DFT results

| Compound | Symmetry | System | Method | Remark | E_vac − EF [eV] |
|---|---|---|---|---|---|
| (001)-oriented Hf2Ta2C3 surface | #12 | 10.6-Å-thick slab | r²SCAN+SOC | - | 3.9 |
| (10-10)-oriented Hf2Te3 surface | #148 | 7.9-Å-thick slab | DFT (PBEsol) | - | 4.4 |
| (11-20)-oriented CaPdAgZn surface | #160 | 4.4-Å-thick slab | DFT (r2SCAN) | doubtful | 4.0 |
| (110)-oriented MgNb2Ir3 surface | #123 | 6.2-Å-thick slab | r²SCAN+SOC | - | 4.4 |
| (100)-oriented CaAl4 surface | #139 | 6.4-Å-thick slab | r²SCAN+D4 | - | 4.1 |
| SrLaGa2 | P21/m | (010) surface, 10.8 Å film | DFT (PBEsol) | - | 3.0 |
| (100)-oriented Co2PtNi4 surface | #44 | 3.8-Å-thick slab | BEEF-vdW | - | 4.8 |
| CaAgGe2 | - | (010) film, about 8 Å thick (on the ordered crystal's own axes), with Cu for the outermost Ag | hybrid DFT (HSE06) | - | 4.0 |